formula; system; theory; remark; reactant adsorption energy (negative if bound) [eV]
α-cristobalite SiO2(101) with 4.9 single silanols per nm²; "reaction Al-O-H* + SiMe3(NMe2) → Al-O-SiMe3* + HNMe2 (next cycle's ligand exchange; following O-H* + AlMe3 → O-AlMe2* + CH4 and then O-AlMe2* + H2O → O-AlMe(OH)* + CH4 and then O-AlMe(OH)* + H2O → O-Al(OH)2* + CH4; the grafted Al is bonded to one O and one OH of the surface), 1.63 nm² cell"; rev-vdW-DF2//r²SCAN+rVV10; "not checked against measurements; includes a rearrangement of the surface; the starting surface has a lower form"; -1.15